According to r2SCAN meta-GGA, Ag2Ca3Sn3 in Cmcm has a TD-DFT optical penetration depth δp at λ = 30.4 nm of 16.5 nm, a TD-DFT optical penetration depth δp at λ = 58.4 nm of 43.4 nm, a reflectivity at 30.4 nm (TDDFT) of 0.79 % and a reflectivity at 58.4 nm (TDDFT) of 0.30 %.
At the r2SCAN meta-GGA level, FeSb3O7 in C2221 shows a TD-DFT optical penetration depth δp at λ = 30.4 nm of 19.2 nm, a TD-DFT optical penetration depth δp at λ = 58.4 nm of 8.8 nm, a reflectivity at 30.4 nm (TDDFT) of 0.63 % and a reflectivity at 58.4 nm (TDDFT) of 11.6 %.
At the r2SCAN meta-GGA level, Ir2La5O12 in C2/m shows a TD-DFT optical penetration depth δp at λ = 30.4 nm of 18.8 nm, a TD-DFT optical penetration depth δp at λ = 58.4 nm of 8.7 nm, a reflectivity at 30.4 nm (TDDFT) of 1.88 % and a reflectivity at 58.4 nm (TDDFT) of 6.4 %.
At the r2SCAN meta-GGA level, beta-FeSi2 shows a TD-DFT optical penetration depth δp at λ = 30.4 nm of 51.5 nm, a TD-DFT optical penetration depth δp at λ = 58.4 nm of 13.7 nm, a reflectivity at 30.4 nm (TDDFT) of 0.44 % and a reflectivity at 58.4 nm (TDDFT) of 30.0 %.